Calculated properties

compound  space group  system  method  calculated band gap [eV]
RuCuAg  I4mm  +1.5% biaxial strain in the (110) plane, other dimensions held  PBE  0.0